Computed values

crystal  space group  experiment  method  result
Ba4Sn3O10  Cmce  -  r²SCAN  cell volume per atom 16.4 A^3/atom
Bi4As2Se3  P-3m1  -  r²SCAN+rVV10  volumetric mass density 8.06 g/cm³; formation energy ΔE_cp relative to the most competing phases 30 meV atom⁻¹; cohesive energy per atom 2.95 eV atom⁻¹
MnTiO3-I  -  refractive index 2.481 (pyrophanite, at 589 nm, in the basal plane), size of the birefringence 0.27 (pyrophanite, at 589 nm)  HSE06, on the structure from r²SCAN+U, of the electrons alone, at long wavelengths  index of refraction 2.248; Δn 0.175
Ti5Hg3  Cmmm  -  r²SCAN  B_0 111 GPa